Computed values

| Compound | System | Method | Remark | Result |
|---|---|---|---|---|
| reaction Cu(CH<sub>3</sub>C(CH<sub>2</sub>)CH<sub>3</sub>)* → Cu* + CH<sub>3</sub>C(CH<sub>2</sub>)CH<sub>3</sub>* on Al/Cu-terminated θ-CuAl<sub>2</sub>(101) | - | r2SCAN+rVV10//rev-vdW-DF2 | the same calculation in rev-vdW-DF2 missed its lab check | reaction barrier measured from the adsorbed reactant 0.61 eV |
| amorphous SiO<sub>2</sub> slab bearing 4.1 OH per square nanometer of surface | band of the Si-O stretch of O bonded to Hf and Si (the higher in wavenumber of 2 such; one mode per cell) at the reacting site before the step O-H* + (O)2Hf(C5H5)(NMe2)* → (O)3Hf(C5H5)* + HNMe2 (earlier: HfCp(NMe2)3 binds at O-H and loses NMe2 as HNMe2, then the grafted group loses NMe2 as HNMe2 to another O-H), simulation cell of 1.5 nm² | r2SCAN+rVV10 | not checked against measurements; one small patch, and a learned potential made the glass | I<sub>IR</sub> per cell (E ⊥ surface) 310 km/mol |
| O vacancy with added 2 H near the interface of SiO2 on the polar faces of 4H-SiC | 5.0 Å inside the amorphous SiO<sub>2</sub> layer from interface 1, which it forms with the Si face ((0001)) of 4H-SiC | hybrid DFT (HSE06) | one site in one model; not checked against measurements | binding energy (positive if bound) relative to 2 separate atoms of interstitial H 4.1 Å into the amorphous SiO2 (Fermi level at the VBM of 4H-SiC) 0.46 eV; binding energy (positive if bound) relative to 2 separate atoms of interstitial H 4.1 Å into the amorphous SiO2 (Fermi level at mid-gap of 4H-SiC) 3.59 eV; binding energy (positive if bound) relative to 2 separate atoms of interstitial H 4.1 Å into the amorphous SiO2 (Fermi level at the CBM of 4H-SiC) 3.71 eV |
| gaseous SiH3(OPh) | name: (phenoxy)silane | G0W0@ωB97X-D3(BJ)//ωB97X-D3(BJ) | - | ionization energy of occupied level 1, counted from the highest, degenerate levels grouped 8.7 eV; ionization energy of occupied level 2, counted from the highest, degenerate levels grouped 9.4 eV; ionization energy of occupied level 3, counted from the highest, degenerate levels grouped 11.7 eV; ionization energy of occupied level 4, counted from the highest, degenerate levels grouped 11.9 eV; ionization energy of occupied level 5, counted from the highest, degenerate levels grouped 12.6 eV; ionization energy of occupied level 6, counted from the highest, degenerate levels grouped 12.8 eV |
| reaction Ni(dmap)2(g) + 2 BH3(g) → Ni(s) + 2 BH2OCH(CH2N(CH3)2)(CH3)(g) + H2(g) | dmap: 1-dimethylamino-2-propoxide | ωB97M-V with measured sublimation enthalpies | this method missed its lab check | enthalpy of reaction at 298 K -4.59 eV |
| reaction Ni(iPr-amd)2* → Ni(iPr-amd)* + iPr-amd* on Al/Ni-terminated NiAl(110) precovered with 3.0 C2H5 per nm² | 1.64 nm² cell, iPr-amd: N,N'-diisopropylacetamidinate | harmonic transition-state theory on r2SCAN+rVV10//rev-vdW-DF2 | the same calculation in rev-vdW-DF2 missed its lab check on clean surfaces' barriers; the surface itself rearranges; DFT didn't follow the whole path; may be too fast, as any rise to the separated fragments isn't counted | lg(k<sub>fwd</sub>/s⁻¹) at 200 °C 4.8; lg(k<sub>fwd</sub>/s⁻¹) at 300 °C 6.3; lg(k<sub>fwd</sub>/s⁻¹) at 400 °C 7.3 |
| bare amorphous InGaZnO4 | one impact of a neutral 25 eV Cl atom, incident along the normal, on a line that passes 0.86 Å from O 2.0 Å below the top and 1.02 Å from Zn 2.0 Å below the top, slab at 0 K | r2SCAN molecular dynamics | one trajectory, not a mean; a learned potential made the glass | maximum depth d<sub>max</sub> of Cl below the topmost host atom (negative above it) 1.64 Å; minimum projectile–Ga distance along the trajectory 2.16 Å; minimum projectile–In distance along the trajectory 2.91 Å; minimum projectile–O distance along the trajectory 1.40 Å; minimum projectile–Zn distance along the trajectory 1.51 Å; energy of the most energetic O recoil in the target 4.12 eV |
| the aqueous cleavage of the Si-O bond of Si(SiH3)3-OH (a cluster model of silicon) by acid hydrolysis with H3O⁺ | 3 further explicit waters, etchant at 1 mol/L, an alternative to the lowest path found, direct path with no adduct | r2SCAN-D4/SMD//B3LYP-D4 | this method missed its lab check; probably too high, as the hydronium must stay beside the bond | ΔG‡(25 °C, largest rise from reactants or any earlier minimum) 87.0 kJ/mol |